DFT results

## SrMg<sub>2</sub>Sb<sub>2</sub> (P-3m1, #164)
r2SCAN results
remark: doubtful: it includes the strain energy of another functional's geometry
formation enthalpy: -0.9 eV/atom